DFT results

Crystal  Symmetry  Theory  Electronic DOS in a window of about ±0.4 eV centered on the Fermi energy [states/eV per atom]
CaCu₂O₃  Pmmn  MGGAC  0.282